Simulation summary

Cs2HfCl5I [I4mm] was studied in DFT-r2SCAN (remark: doubtful), where its CBM effective mass equals 1.87 m_e.
Within MVS, Li4TeO5 [P-1] is found to have a calculated widest band gap in the vicinity of the Fermi level of 4.190 eV and a calculated HOMO-LUMO gap of 4.190 eV.
Within DFT-r2SCAN, a neutral Si-on-Ge antisite (site 8 of 8) in Ge2Si [Pmm2] (48-atom cell, Si-rich) is found to have a defect formation energy of 0.0 eV.
A Pd atom occupying a Pt lattice site (Pd_Pt) in NaPt3O4 [Pm-3n] (1 in 12) was studied in DFT (LDA), where its near-Fermi-level density of states (DOS, window half-width ≈ 0.4 eV) equals 0.302 states/eV per atom.
Within rev-vdW-DF2, BiBr3 [P21/c] is found to have a calculated energy band gap of 2.6 eV.
Within DFT (LDA), a neutral Ge-on-Pt antisite in Ca2PtGe2 [C2/m] (30-atom cell) is found to have a near-Fermi-level density of states (DOS, window half-width ≈ 0.4 eV) of 0.383 states/eV per atom.
A W atom occupying a Ta lattice site (W_Ta) in hexagonal Ta2N [P-31m] (1 in 18) was studied in PET-OMAD-S (machine-learned potential), where its substitution energy equals 1.2 eV.
Within DFT-HSE06, a neutral vacancy on the Ni sublattice (V_Ni) in YbNi4P2 [P42/mnm] (28-atom cell, from the pure elements) (remark: doubtful: it includes the strain energy of another functional's geometry) is found to have a defect formation energy of 1.4 eV.